First-principles data

TaWSSe3 (P3m1), neutral S vacancy, 24-atom cell, from the pure elements by optB88-vdW => formation enthalpy 3.7 eV
3C-SiC (F-43m), neutral C interstitial, 54-atom cell, Si-rich by PBE+D3 (remark: doubtful: it includes the strain energy of another functional's geometry) => formation enthalpy 7.5 eV
NbW3S7Se (P3m1, trigonal), neutral S vacancy (V_S) (site 7 of 7), 36-atom cell, from the pure elements by r2SCAN+D3(BJ) => formation enthalpy 2.8 eV
gamma-GaSe (R3m), neutral Ga vacancy (site 2 of 2), under -1% of biaxial strain in the (0001) plane, 28-atom cell, Ga-rich by DFT-LDA (remark: doubtful: it includes the strain energy of another functional's geometry) => formation enthalpy 2.4 eV
TiMoN2 (P-6m2, hexagonal), neutral N vacancy (V_N), 36-atom cell, from the pure elements by r2SCAN meta-GGA (remark: doubtful: it includes the strain energy of another functional's geometry) => formation enthalpy 3.7 eV
Al4As3P (P-43m, cubic), neutral H interstitial defect (H_i), 32-atom cell, from the pure elements by TPSS (remark: doubtful: it includes the strain energy of another functional's geometry) => formation enthalpy 2.1 eV
As2Se3 (C2/m, monoclinic), neutral Se vacancy (V_Se) (site 1 of 3), 30-atom cell, As-rich by DFT-LDA (remark: doubtful: it includes the strain energy of another functional's geometry) => formation enthalpy 1.4 eV
ThCr2Si2-type BaRu2As2 (I4/mmm), neutral Ba vacancy, 25-atom cell, from the pure elements by PET-MAD-S 1.6 (machine-learned potential) => formation enthalpy 3.5 eV
TiSiC2 (R3m, rhombohedral), neutral antisite C on the Ti sublattice (C_Ti), 64-atom cell, from the pure elements by DFT (PBEsol) => formation enthalpy 3.9 eV
Al5P4As (R3m, rhombohedral), neutral Al vacancy (V_Al) (site 3 of 5), 30-atom cell, from the pure elements by PBEsol+D3 (remark: doubtful: it includes the strain energy of another functional's geometry) => formation enthalpy 5.0 eV
cattierite (CoS2), neutral Co vacancy (V_Co), 24-atom cell, Co-rich by DFT (PBEsol) => formation enthalpy 1.3 eV
ScSb3Se2Te4, neutral Sb vacancy (V_Sb) (site 3 of 3) in a sheet, 20-atom cell, from the pure elements by DFT (PBEsol) (remark: doubtful: it includes the strain energy of another functional's geometry) => formation enthalpy 1.6 eV
Ge3Si (P3m1, trigonal), neutral Ge vacancy (V_Ge) (site 5 of 6), 32-atom cell, Si-rich by DFT (PBE) => formation enthalpy 2.2 eV
In5AlAs6 (P1, triclinic), neutral As vacancy (V_As) (site 3 of 6), 36-atom cell, from the pure elements by PET-MAD-S 1.6 (machine-learned potential) => formation enthalpy 3.0 eV
Sr6AlGaN6 (P-6, hexagonal), neutral N vacancy (V_N) (next to 1 Ga), 28-atom cell, from the pure elements by PW91 (remark: doubtful: it includes the strain energy of another functional's geometry) => formation enthalpy 1.5 eV
NbWMo2S8 (Pmm2), neutral S-on-Mo antisite (site 1 of 2), 24-atom cell, from the pure elements by optB88-vdW (remark: doubtful: it includes the strain energy of another functional's geometry) => formation enthalpy 5.8 eV
Hf3TiS8 (P2/m, monoclinic), neutral S vacancy (V_S) (site 1 of 3), 24-atom cell, from the pure elements by PET-OMat-S+D3(BJ) (machine-learned potential) => formation enthalpy 3.0 eV
InGa2As3 (Pm, monoclinic), neutral O interstitial defect (O_i), 24-atom cell, from the pure elements by WC (remark: doubtful: it includes the strain energy of another functional's geometry) => formation enthalpy -0.9 eV
L12 YPt3, neutral antisite Pt on the Y sublattice (Pt_Y), 32-atom cell, Pt-rich by DFT (PBEsol) (remark: doubtful) => formation enthalpy 0.8 eV
Ni3IrGe2Si2 (I4mm, tetragonal), neutral antisite Si on the Ge sublattice (Si_Ge) (6-fold site), 32-atom cell, from the pure elements by r2SCAN meta-GGA (remark: doubtful: it includes the strain energy of another functional's geometry) => formation enthalpy -0.5 eV
spinel Lu2CdS4, neutral antisite Cd on the S sublattice (Cd_S), 28-atom cell, from the pure elements by DFT-LDA => formation enthalpy 4.5 eV
InGaAsSb (Pm, monoclinic), neutral In vacancy (V_In) (site 2 of 3), 24-atom cell, from the pure elements by PBE+D4 (remark: doubtful: it includes the strain energy of another functional's geometry) => formation enthalpy 2.5 eV
Mo2SeTe3 (P3m1), neutral Se-on-Mo antisite (next to 3 Se and 3 Te), 24-atom cell, from the pure elements by rSCAN (remark: doubtful: it includes the strain energy of another functional's geometry) => formation enthalpy 4.7 eV
Hf4TiC2N3 (Cm, monoclinic), neutral antisite Ti on the Hf sublattice (Ti_Hf) (site 3 of 4), 30-atom cell, from the pure elements by r2SCAN meta-GGA => formation enthalpy 0.3 eV
PbSnSTe (R3m), neutral Sn-on-S antisite, 28-atom cell, from the pure elements by MACE-MPA-0 (machine-learned potential) => formation enthalpy 1.6 eV
Ga2TeSe (P-6m2, hexagonal), neutral Se self-interstitial (Se_i), 32-atom cell, from the pure elements by PET-OMAD-S+D3(BJ) (machine-learned potential) => formation enthalpy 0.8 eV
Ni4As3Se5 (R3, rhombohedral), neutral antisite As on the Se sublattice (As_Se) (site 3 of 3), 24-atom cell, from the pure elements by DFT (PBEsol) => formation enthalpy -0.2 eV
WMo2C3 (P-6m2), neutral N interstitial, 24-atom cell, from the pure elements by r2SCAN meta-GGA => formation enthalpy 3.9 eV
InSnPBr (R3m, rhombohedral), neutral Sn vacancy (V_Sn), 28-atom cell, from the pure elements by r2SCAN meta-GGA (remark: doubtful: it includes the strain energy of another functional's geometry) => formation enthalpy 0.0 eV
TiMo3S8 (P-6m2, hexagonal), neutral Mo vacancy (V_Mo) (site 1 of 2), 36-atom cell, from the pure elements by rev-vdW-DF2 => formation enthalpy 6.8 eV
ZnTe (I-4m2, tetragonal), neutral Te self-interstitial (Te_i), under +1.2% of biaxial strain in the (001) plane, 32-atom cell, Te-rich by PBEsol+D3 (remark: doubtful: it includes the strain energy of another functional's geometry) => formation enthalpy 1.9 eV
Zn3SSeTe (P3m1, trigonal), neutral Te vacancy (V_Te), 24-atom cell, from the pure elements by SevenNet-l3i5 (machine-learned potential) => formation enthalpy 2.6 eV